Within the study of a defect (r2SCAN+rVV10, against HSE06's band edges), interstitial Al in MgHg4S5 (I-4m2) is found to have a defect formation energy (DFE) with EF at the center of the band gap, under defect-favoring growth conditions of 0.19 eV and a formation energy of the interstitial with the Fermi level at midgap, referenced to the pure element of -2.33 eV.

The Br_{i} defect in realgar (arsenic monosulfide) was studied in the study of a defect (r2SCAN+rVV10, against HSE06's band edges), where its defect formation energy (DFE) with EF at the center of the band gap, under defect-favoring growth conditions equals 1.97 eV and its formation energy of the interstitial with the Fermi level at midgap, referenced to the pure element equals 0.89 eV.

Within the study of a defect (r2SCAN, against HSE06's band edges), interstitial P in TbCuW2O8 (P-1) is found to have a defect formation energy (DFE) with EF at the center of the band gap, under defect-favoring growth conditions of 7.05 eV and a formation energy of the interstitial with the Fermi level at midgap, referenced to the pure element of 1.59 eV.

Interstitial Co in BiTaO4 (Pnna) was studied in the study of a defect (r2SCAN, against HSE06's band edges), where its defect formation energy (DFE) with EF at the center of the band gap, under defect-favoring growth conditions equals 0.11 eV and its formation energy of interstitial Co at mid-gap, referenced to elemental Co equals 0.11 eV.

Within the study of a defect (r2SCAN+rVV10, against HSE06's band edges), the C_{i} defect in tetradymite-type Bi2Te2Se is found to have a defect formation energy (DFE) with EF at the center of the band gap, under defect-favoring growth conditions of 4.48 eV and a formation energy of the interstitial with the Fermi level at midgap, referenced to the pure element of 4.48 eV.

The Mn_{i} defect in ordered In1.5Ga0.5O3 (Ia-3, cubic) was studied in the study of a defect (r2SCAN, against HSE06's band edges), where its defect formation energy (DFE) with EF at the center of the band gap, under defect-favoring growth conditions equals -0.35 eV and its formation energy of the interstitial with the Fermi level at midgap, referenced to the pure element equals -1.34 eV.

The Na_{Sn} defect in Cs2Sn2ICl5 (Amm2, orthorhombic) was studied in the study of a defect (r2SCAN+rVV10, against HSE06's band edges), where its defect formation energy (DFE) with EF at the center of the band gap, under defect-favoring growth conditions equals -0.75 eV and its mid-gap defect formation energy minimised over sites and allowed chemical potentials equals -0.75 eV.

Na on Zn's site in CdZn4Te5 (P3m1) was studied in the study of a defect (r2SCAN+rVV10, against HSE06's band edges, with one trapped carrier's self-interaction removed), where its defect formation energy (DFE) with EF at the center of the band gap, under defect-favoring growth conditions equals 0.28 eV.